First-principles data

We ran HISS on an interstitial O2 molecule in amorphous In-Ga-Zn oxide (In:Ga:Zn = 1:1:2) (at a site beside a void where it rests at charge 0 as a triplet O2 molecule, with O bonded to no metal, and O bonded to no metal, Fermi level at the conduction band minimum, against O2 gas) (remark: a learned potential made the glass; not checked against measurements, and a related check on crystals missed; without dispersion; one site in one model; includes a lasting rearrangement of the glass) and found that its energy of formation for charge state -1 is 0.20 eV and its energy of formation for charge state -2 is -0.81 eV.
We ran rev-vdW-DF2 on the band of the Ga-O stretch of OH bonded to Ga (mixed with the bend of OH bonded to two Zn; the lower in wavenumber of 2 such; 2 modes per cell) at the reacting site before the step O-H* + WF6 → O-WF5* + HF on InGaZnO4 (amorphous, surface OH: 6.9 nm⁻²) (1.2 nm² surface cell) (remark: not checked against measurements; one small patch, and a learned potential made the glass) and found that its infrared intensity I_⊥ (per cell, field perpendicular to the surface plane) is 12 km/mol.
When CCCHCCF2 adsorbed on θ-CuAl2(101) (Al/Cu-terminated) is calculated with optB88-vdW//rev-vdW-DF2 (remark: the same calculation in rev-vdW-DF2 missed its lab check), the ΔE_form with CH4, HF and H2 gases as the energy reference is 8.34 eV.
When [Mo(H3SiO4)(H2O)5]²⁺(aq) (octahedral, quartet, ligand bound by 1 O, protonated at O ×3; ligand, in any protonation state: silicate) is calculated with B3LYP-D4/C-PCM with 12 explicit outer waters, the ⟨r(Mo–O_lig)⟩ is 2.050 angstrom, the average Mo–OH₂ bond length is 2.163 angstrom, the n_HB donated to outer-shell waters is 10 and the number of H-bonds accepted from outer-shell waters is 3.
When the reaction O-InMe2* + N2O → O-InMe(OMe)* + N2 (oxidant's insertion; following O-H* + InMe3 → O-InMe2* + CH4; the grafted In is bonded to one O and one OH of the surface) on hydroxylated C-type (bixbyite) In2O3(111) with 3.4 bridging OH per nm² (cell area 1.78 nm²) is calculated with r²SCAN+rVV10, the ΔE_ZPE for the forward barrier from the adsorbed state is -0.11 eV, the zero-point energy correction to the transition-state energy relative to the separated reactants is -0.08 eV, the ZPE correction to E_ads (before reaction) is 0.03 eV and the zero-point energy correction to the reaction energy (separated reactants to separated products) is 0.00 eV.
We ran RPBE//rev-vdW-DF2 on HCOOH adsorbed on Mo(110) precovered with 10.7 CO per nm² (1.12 nm² cell) (remark: the same calculation in rev-vdW-DF2 missed its lab check on clean surfaces) and found that its adsorption energy (negative values indicate binding) is 0.69 eV and its ΔE_ads relative to the clean surface (positive = weaker adsorption) is 1.36 eV.
When the reaction CHCHCH* → C2H2* + CH* on Pt(111) is calculated with optB88-vdW//rev-vdW-DF2 (remark: the same calculation in rev-vdW-DF2 missed its lab check), the energy barrier for the surface reaction from the adsorbed initial state is 1.14 eV.
When an O atom (bonded to 1 Ga and 2 Zn; 2.95 Å from the defect) at an O vacancy holding two H (charge +2; as one H on metal and a hydroxyl; the missing O was bonded to 1 Ga and 3 Zn; nearest metals Ga at 1.7 Å, Zn at 2.1 Å, Zn at 2.3 Å, Zn at 2.9 Å and Ga at 3.4 Å) in amorphous Ga-Zn oxide (Ga:Zn = 1:2) is calculated with LAK on r²SCAN geometries (remark: such values missed their lab check; a learned potential made the glass), the ¹⁷O QCC (C_Q) is 5.37 MHz.
When the La–Cu complex (La_Al–Cu_i) in sapphire (Al2O3) (charge 0, spin 1/2, about C1 symmetry, nucleus: O with 3 Al at 1.77 to 1.87 Å and 1 La at 2.18 Å, 2.38 Å from the atom with the most spin) is calculated with PBEsol on HSE06 geometries (remark: this charge is never the stable one), the isotropic ¹⁷O hyperfine constant A_iso is -82.5 MHz, the uniaxial hyperfine constant b of the oxygen-17 nucleus (A∥ = a + 2b) is -9.03 MHz, the oxygen-17 quadrupole coupling constant (QCC) is 3.39 MHz and the spin density integrated over the atom's Voronoi cell is 0.072 electrons.
We ran r2SCAN on an interstitial Pd atom in 3C-CSi [No. 216] (minimum-energy geometry along the jump path) (remark: not checked against measurements) and found that its relaxation volume in charge state +1 with the Fermi level at the valence band maximum is 19.1 Å3 and its relaxation volume for q = +1, E_F at the CBM is 18.6 Å3.
We ran rev-vdW-DF2 on SiHI2 on Si-terminated PtSi(011) (cell axes b < a < c) pre-covered with 6.3 Cl/nm² (supercell area of 1.58 nm²) (remark: this method missed its lab check on clean surfaces) and found that its ΔE_form with HI, SiH4 and H2 gases as the energy reference is -1.35 eV and its ΔE_ads relative to the clean surface (positive = weaker adsorption) is 1.30 eV.
We ran r2SCAN on an O atom (bonded to 2 In and 1 Ga at 1.87 to 2.08 Å) in non-crystalline In-Ga oxide of metal composition In:Ga = 2:1 (non-defective cell, melt-quench realization 4) (remark: such values missed their lab check; a learned potential made the glass) and found that its ¹⁷O QCC (C_Q) is 5.04 MHz and its electric field gradient asymmetry parameter is 0.39.
We ran HSE06 on r²SCAN+rVV10 geometries on monolayer AgScP2S6 with a CuInP2S6-type structure (upward dipole, relaxed starting from a polar structure) (remark: not checked against measurements; it has no polar well) and found that its calculated band gap is 3.06 eV.
When rock-salt SrO with 1 Mg for Sr in 16 formula units (stress-free, space group R3m) is calculated with PBEsol (remark: not checked against measurements), the lowest optical phonon frequency ω(Γ) for the 32-atom cell with no LO-TO correction is 75 1/cm and the maximum optical phonon frequency at Γ (32-atom cell, LO–TO splitting neglected) is 430 1/cm.
We ran DD-RSH-CAM on Ti incorporated on the Ge sublattice in ordered GeSe0.75S0.25 [No. 2] (ordered alloy, host site 2i (neighbors: 1 × S, 2 × Se, ⟨d⟩ = 2.53 Å)) and found that its d_min(Ti–S), q = +1 is 2.40 angstrom, its off-center displacement of Ti (charge state +1) is 0.53 angstrom, its d_min(Ti–S), q = 0 is 2.54 angstrom and its off-center displacement of Ti (charge state 0) is 0.53 angstrom.
We ran rev-vdW-DF2 on the band of the Si-O stretch of OH bonded to Si (mixed with the bend of OH bonded to Si; motion of the slab's own bonds; 5 modes per cell) at the reacting site before the step O-H* + Ru(EtCp)(dmpd) → O-Ru(EtCp)* + Hdmpd (dmpd = 2,4-dimethylpentadienyl) on SiO2(101) (α-cristobalite, 4.9 single silanols/nm²) (1.6 nm² surface cell) (remark: not checked against measurements) and found that its infrared intensity I_⊥ (per cell, field perpendicular to the surface plane) is 320 km/mol.